First-principles data

crystal & symmetry & system & functional & γ$_{surf}$ [J m-2] \\
\hline
(101)-oriented tetragonal BeNaP surface & P4/nmm & d$_{slab}$ = 13.0 Å & PBEsol+D3(BJ) & 1.27 \\